First-principles data

| compound | symmetry | theory | result | experiment |
|---|---|---|---|---|
| Ti5TaN6 | C2/m, monoclinic | r2SCAN+rVV10 | calculated density 7.24 g/cm3; energy relative to competing phases 38 meV atom⁻¹; cohesive energy Ec 7.02 eV/atom; density of states at the Fermi energy 0.42 per eV per atom | - |
| Y3CuSn2 | Pnma, orthorhombic | r2SCAN+rVV10 | calculated density 6.12 g/cm3; energy relative to competing phases 30 meV atom⁻¹; cohesive energy Ec 4.77 eV/atom; density of states at the Fermi energy 0.59 per eV per atom | - |
| MgHgSi2P4 | I-4, tetragonal | r2SCAN | calculated density 4.00 g/cm3; cohesive energy Ec 3.46 eV/atom | - |
| LaPd2In2 | P21/m, monoclinic | r2SCAN | calculated density 8.93 g/cm3; energy relative to competing phases 40 meV atom⁻¹; cohesive energy Ec 4.14 eV/atom; density of states at the Fermi energy 0.51 per eV per atom | - |
| Li4EuIn | F-43m | r2SCAN | calculated density 3.77 g/cm3; energy relative to competing phases 16 meV atom⁻¹; cohesive energy Ec 2.03 eV/atom; density of states at the Fermi energy 0.41 per eV per atom | - |
| FeGa4 | Im-3m, cubic | r2SCAN | calculated density 6.53 g/cm3; energy relative to competing phases 5 meV atom⁻¹; cohesive energy Ec 3.28 eV/atom; density of states at the Fermi energy 0.29 per eV per atom | - |
| HfVGe | I4/mmm, tetragonal | r2SCAN | calculated density 10.07 g/cm3; energy relative to competing phases -73 meV atom⁻¹; cohesive energy Ec 5.68 eV/atom; density of states at the Fermi energy 0.37 per eV per atom | - |
| Ti2VO5 | Cmcm, orthorhombic | r2SCAN+U | calculated density 4.05 g/cm3; energy relative to competing phases 31 meV atom⁻¹; density of states at the Fermi energy 0.13 per eV per atom | - |
| Sr2CdTeO6 | P21/c | r2SCAN+rVV10 | calculated density 6.23 g/cm3; energy relative to competing phases -34 meV atom⁻¹; cohesive energy Ec 4.73 eV/atom | - |
| CrZr31N32 | Pm-3m | r2SCAN | calculated density 7.21 g/cm3; energy relative to competing phases 29 meV atom⁻¹; cohesive energy Ec 7.09 eV/atom; density of states at the Fermi energy 0.33 per eV per atom | - |
| Ta7Fe6 | R-3m | r2SCAN | calculated density 13.80 g/cm3; energy relative to competing phases -6 meV atom⁻¹; cohesive energy Ec 6.53 eV/atom; density of states at the Fermi energy 0.72 per eV per atom | - |
| Hg3CdSe4 | I-42m, tetragonal | r2SCAN+rVV10 | calculated density 7.41 g/cm3; energy relative to competing phases 22 meV atom⁻¹; cohesive energy Ec 2.13 eV/atom | - |
| SrPt3Zn2 | P6/mmm, hexagonal | r2SCAN | calculated density 12.27 g/cm3; energy relative to competing phases -45 meV atom⁻¹; cohesive energy Ec 4.46 eV/atom; density of states at the Fermi energy 0.33 per eV per atom | - |
| AgCuAl2Te2Se2 | C2, monoclinic | r2SCAN+rVV10 | calculated density 5.18 g/cm3; energy relative to competing phases 35 meV atom⁻¹; cohesive energy Ec 3.68 eV/atom | - |
| tetragonal LaC2 | - | r2SCAN | calculated density 5.27 g/cm3; energy relative to competing phases -14 meV atom⁻¹; cohesive energy Ec 6.71 eV/atom; density of states at the Fermi energy 0.33 per eV per atom | density 5290 kg/m³ (CaC2 type) |
| Dy2AsSe | Pmmn, orthorhombic | r2SCAN+rVV10 | calculated density 8.37 g/cm3; energy relative to competing phases -4 meV atom⁻¹; density of states at the Fermi energy 0.26 per eV per atom | - |
| CrAu4 | I4/m, tetragonal | r2SCAN+rVV10 | calculated density 16.64 g/cm3; energy relative to competing phases -4 meV atom⁻¹; cohesive energy Ec 3.87 eV/atom; density of states at the Fermi energy 0.25 per eV per atom | - |
| Li2CaSiO4 | I-42m, tetragonal | r2SCAN | calculated density 2.97 g/cm3; energy relative to competing phases -19 meV atom⁻¹; cohesive energy Ec 5.57 eV/atom | - |
| Sc3AlN2 | P63/mmc | r2SCAN+rVV10 | calculated density 3.64 g/cm3; energy relative to competing phases 60 meV atom⁻¹; cohesive energy Ec 5.95 eV/atom; density of states at the Fermi energy 0.35 per eV per atom | - |
| Ag2InGaS4 | I-4, tetragonal | r2SCAN+rVV10 | calculated density 4.83 g/cm3; energy relative to competing phases 0 meV atom⁻¹; cohesive energy Ec 3.63 eV/atom | - |
| LuPSe | Pnma | r2SCAN | calculated density 7.87 g/cm3; cohesive energy Ec 4.93 eV/atom; density of states at the Fermi energy 0.008 per eV per atom | - |
| Pb5Zr2Ti3O15 | Pmm2, orthorhombic | r2SCAN | calculated density 7.77 g/cm3; energy relative to competing phases 26 meV atom⁻¹; cohesive energy Ec 5.87 eV/atom | - |
| Li2Ca4Si4O13 | P-1 | r2SCAN | calculated density 2.90 g/cm3; energy relative to competing phases 4 meV atom⁻¹; cohesive energy Ec 6.06 eV/atom | - |
| Ba3V4O13 | C2/c, monoclinic | r2SCAN | calculated density 4.05 g/cm3; energy relative to competing phases 2 meV atom⁻¹; cohesive energy Ec 6.04 eV/atom | - |